orthorhombic barium strontium zirconium oxide BaSrZr₂O₆ in Amm2, started as Cm by rigid-ion Morse (force field) (remark: doubtful) -> volume 14.6 Å³ per atom
Sr2ZrTaO6 in P4/mmm, on the lattice of Ba2ZrTaO6 by r2SCAN meta-GGA -> density of states within about 0.2 eV of the Fermi level 0.204 states/eV per atom
cubic BaSrFeBiSe₆ in F4̄3m by DFT (PBE) -> net magnetic moment 0.34 μB per atom
trigonal tungsten molybdenum nitride WMoN₂ in P3̄m1, +1% biaxial strain in the (0001) plane by PET-OMat-S (machine-learned potential) -> energy relative to the unstrained cell 4.136 meV/atom, mean in-plane stress, positive in tension 6.414 GPa
orthorhombic Sn₉Si₃O₁₆ in C222, +1.5% biaxial strain in the (001) plane by r2SCAN meta-GGA -> longest distance from Si to its first shell of neighbours 1.869 Å, strain normal to the (001) plane -0.532 %
hexagonal Ba₃S₂Se in P6̄m2 by DFT (PBEsol) -> volume 32.7 Å³ per atom
Bi₃SbTe₆, sheet by revPBE+D3(BJ) -> electron affinity 4.17 eV
monoclinic indium gallium aluminum phosphide In₂GaAlP₄ in Pm by HSE06 hybrid DFT -> calculated smallest direct gap 1.930 eV